Computed values

CO adsorbed on amorphous SiO2 with 2.1 OSiMe3 and 2.1 OH per nm², coverage 0.69 per nm², intact by r²SCAN+rVV10 (remark: one small patch, and a learned potential made the glass; the surface is metastable, as it has a lower form; at best metastable, as a reacted form is lower in r2SCAN+rVV10) → shortest nonbonded C···O distance between adsorbate C and surface O 2.91 Å, largest change in carbon-oxygen bond length on adsorption 0.002 Å